- monoclinic LaTaO4, tungsten at the tantalum position (W_Ta), 1-in-4 replacement: r²SCAN unit-cell parameter a 7.678 angstrom, b 5.554 angstrom, lattice parameter c 7.833 angstrom, average of the 6 shortest interatomic distances from the doping site 1.982 angstrom, volumetric strain based on volume per atom -0.272 %
- Ba2GaAsP (Pmmn): PBEsol (remark: without LO-TO splitting) highest-frequency Γ mode without LO–TO splitting 262 1/cm